Computed values

- InGaZnO<sub>4</sub> (amorphous), Ga atom (bonded to 6 O; 3.91 Å from the defect) at an O vacancy holding one H (charge +1; as H on metal; the missing O was bonded to 3 In and 1 Ga; nearest metals In at 1.9 Å, In at 2.1 Å, Ga at 2.4 Å, In at 2.4 Å and Ga at 3.3 Å): r2SCAN meta-GGA (remark: not checked against measurements; a learned potential made the glass; includes a lasting rearrangement of the glass; without the cell's charged background, about 0.2 eV higher per unit of positive charge; with the core hole its sign may differ) initial-state Ga 1s core-level binding energy shift relative to the Ga average in the defect-free film -0.05 eV, Ga 1s BE shift (initial state only, same atom, defective minus pristine) 0.40 eV